Calculated properties

gaseous MgF2, name: magnesium difluoride / binary-encounter-Bethe (BEB) theory on G0W0 levels//ωB97X-D3(BJ) (remark: not checked against measurements) / total electron-impact ionization cross section at 200 eV: 4.22 Å² / total electron-impact ionization cross section at 500 eV: 2.72 Å² / total electron-impact ionization cross section at 1000 eV: 1.71 Å²
gaseous SiF2(OH)2, name: difluorodihydroxysilane / binary-encounter-Bethe (BEB) theory on G0W0 levels//ωB97X-D3(BJ) (remark: not checked against measurements) / total electron-impact ionization cross section at 200 eV: 7.35 Å² / total electron-impact ionization cross section at 500 eV: 4.74 Å² / total electron-impact ionization cross section at 1000 eV: 2.98 Å²
gaseous TiF3(OH), name: trifluoro(hydroxo)titanium / binary-encounter-Bethe (BEB) theory on G0W0 levels//ωB97X-D3(BJ) (remark: not checked against measurements) / total electron-impact ionization cross section at 200 eV: 7.87 Å² / total electron-impact ionization cross section at 500 eV: 5.19 Å² / total electron-impact ionization cross section at 1000 eV: 3.30 Å²